DFT results

Compound  Functional  Remark  Bond dissociation energy at 0 K [eV]
reaction ZrF4(OH2)(g) → ZrF3(OH2)(g) + F(g)  r²SCAN-D4//ωB97X-D3(BJ)  not checked against measurements  6.71
gas-phase dissociation MoCp(CO)3 → Mo(CO)3 + Cp  PBE0-D3(BJ)//ωB97X-D3(BJ)  not checked against measurements  3.82